a free-standing (100) film of 6 cation layers cut from antipolar orthorhombic (Pbca) HfO2, indexed on a 10.0 × 5.2 × 5.0 Å cell, bare / r2SCAN on r2SCAN+rVV10 geometries (remark: not checked against measurements; it may have no barrier to the lower form; only metastable) / γ$_{surf}$ (mean of both faces): 2.1 J/m2 / ΔE vs. bulk monoclinic (P21/c): 621.8 meV per cation / unsigned vacuum potential jump ΔV$_{vac}$ between opposite faces: 0.00 eV